Calculations on an Au interstitial defect in 4H-SiC (4H polytype, charge 0, spin 1/2, about C1 symmetry, nucleus: C with 3 Si at 1.81 to 1.90 Å and 1 Au at 2.01 Å, 2.43 Å from the atom with the most spin) with HSE (remark: this charge is never the stable one) yield an isotropic ¹³C hyperfine coupling a of 23.8 MHz, an axial ¹³C hyperfine coupling b (A∥ = a + 2b) of 7.36 MHz, a net spin on the atom (in its Voronoi cell) of 0.072 electrons, a net s spin on the atom (in its PAW sphere) of 0.004 electrons and a net p spin on the atom (in its PAW sphere) of 0.038 electrons.
Calculations on Al on C's site next to N on C's site in C (space group Fd-3m) (charge -1, spin 1/2, about Cs symmetry, nucleus: C with 3 C at 1.49 to 1.50 Å, with the most spin) with HSE yield an isotropic ¹³C hyperfine coupling a of 193 MHz, an axial ¹³C hyperfine coupling b (A∥ = a + 2b) of 63.0 MHz, a net spin on the atom (in its Voronoi cell) of 0.532 electrons, a net s spin on the atom (in its PAW sphere) of 0.037 electrons and a net p spin on the atom (in its PAW sphere) of 0.343 electrons.